DFT results

mBEEF predicts that ordered W0.375Mo0.625 [Im-3m, no. 229] (lattice fixed to that of Nb3Mo5) has a calculated band gap E_g of 0.00 eV.